First-principles data

activated complex for oxygen diffusion into the (210) face of TiSi terminated by silicon and titanium, axes b < c < a, the most weakly bound atom of an adsorbed layer of 10.3 O atoms/nm² (10 per cell), with the others left on the surface, between its most stable site on the surface and that up to 2.15 Å deep by rev-vdW-DF2 -> vibrational wavenumber of O in the frozen host (lower of two modes normal to the path) 301 1/cm, frozen-host vibration frequency of the oxygen atom for the harder of its two modes transverse to the path 591 1/cm
activated complex for oxygen diffusion into the (110) face of CoSi2 terminated by cobalt and silicon, θ_O = 9.9 nm⁻² (8 atoms/cell), least-bound adatom between its lowest on-surface minimum and its lowest subsurface minimum at depth ≤ 2.15 Å, rest of the adlayer still adsorbed by rev-vdW-DF2 (remark: the saddle leads to a state with a displaced host atom) -> vibrational wavenumber of O in the frozen host (lower of two modes normal to the path) 350 1/cm, frozen-host vibration frequency of the oxygen atom for the harder of its two modes transverse to the path 600 1/cm
an extra O atom in amorphous Ti38B25N37, in one cell, at the highest saddle of the easiest endless path, with nearby atoms B 1.39, Ti 1.92, Ti 1.99 Å away by r²SCAN (remark: a learned potential made the glass; no mode is imaginary here, as the unstable one also moves the host) -> oxygen vibrational wavenumber in the fixed host (lowest of three modes) 329 1/cm, O vibrational frequency (host atoms fixed, middle of three modes) 494 1/cm, ω_max of the three O vibrational modes in the frozen-host approximation 815 1/cm